Simulation summary

HSE06 predicts that Bi2MgO4 (space group P4/ncc) has a calculated minimum direct energy gap of 3.66 eV.
HSE06 predicts that Ac4O3I4 (space group Pmm2, No. 25) has a calculated minimum direct energy gap of 1.48 eV and a calculated band gap in the presence of spin-orbit coupling of 0.89 eV.